According to TASK, hydrogen at an interstitial site near the junction of orthorhombic-phase HfO2(100) and amorphous SiO2 (6.1 Å from interface 2 on the orthorhombic HfO2 side, q = +1: bonded to 1 O, q = -1: bonded to 2 Hf) (remark: one site in one model; its depth differs with its charge; the same calculation in HSE06 missed its lab check) has a (+1/-1) charge transition level above the VBM of orthorhombic HfO2 of 3.50 eV.